First-principles data

r2SCAN with HSE06 band edges run on tetragonal Ba4Sn3O10 (I4/mmm, tetragonal), F-for-O substitution, at (0, 0, 0.21), Wyckoff 4e, for the growth condition that minimizes the defect's E_f finished: E_f(q = 0, EF = E_VBM) = 0.74 eV
r2SCAN with HSE06 band edges run on tetragonal Ag3BiO3 (I4_1, tetragonal), interstitial Bi, reservoirs: phases into which the host would decompose (remark: further charges may be stable) finished: E_f(q = +3, EF = E_VBM) = 0.35 eV
r2SCAN+rVV10 with HSE06 band edges run on Hg(NO3)(OH) (P21/c), Eu on Hg's site, in equilibrium with the phases into which the crystal would decompose finished: E_f(q = +1, EF = E_VBM) = -1.39 eV, E_f(q = 0, EF = E_VBM) = 1.73 eV, E_f(q = -1, EF = E_VBM) = 5.04 eV
r2SCAN+rVV10 with HSE06 band edges run on MgHgTe2 (I-42d), interstitial Hg, in the growth that favours it most (remark: further charges may be stable) finished: E_f(q = +2, EF = E_VBM) = -0.55 eV, E_f(q = 0, EF = E_VBM) = 1.33 eV
r2SCAN with HSE06 band edges run on alpha-Al2O3, Ti-for-Al substitution, under the most favorable growth conditions for the defect finished: E_f(q = 0, EF = E_VBM) = 1.01 eV
r2SCAN with HSE06 band edges run on orthorhombic MgNb2O6 (Pbcn, orthorhombic), Mg-on-Nb antisite defect, under the most favorable growth conditions for the defect (remark: further charges may be stable) finished: E_f(q = 0, EF = E_VBM) = 4.44 eV, E_f(q = -1, EF = E_VBM) = 6.10 eV, E_f(q = -2, EF = E_VBM) = 7.79 eV, E_f(q = -3, EF = E_VBM) = 10.45 eV
r2SCAN+rVV10 with HSE06 band edges run on rhombohedral Zn3In2Se6 (R3, rhombohedral), interstitial In, under the most favorable growth conditions for the defect (remark: further charges may be stable) finished: E_f(q = +3, EF = E_VBM) = -2.10 eV
r2SCAN with HSE06 band edges run on cubic Sr6TiO8 (Fm-3m, cubic), Co-for-Ti substitution, under the most favorable growth conditions for the defect (remark: further charges may be stable) finished: E_f(q = +3, EF = E_VBM) = -0.21 eV, E_f(q = +2, EF = E_VBM) = -0.98 eV, E_f(q = +1, EF = E_VBM) = -0.43 eV